Formula; Case; Method; Remark; Mean F-Ge ICOHP (added F bonded to 1 Ge) [eV]; Mean F-Ge bond order ICOBI (added F bonded to 1 Ge)
F-covered Ge(100) at 9.4 F atoms/nm², starting from the clean p(2×2) buckled-dimer surface; cell area 1.28 nm²; r2SCAN+rVV10; "a rebuilt layer, which a real surface needn't reach; from a provisional projection"; -7.46; 0.72